DFT results

Stillinger-Weber (force field) run on zinc blende ZnS finished: energy relative to the P63mc (form 1) phase = -0.01 meV atom⁻¹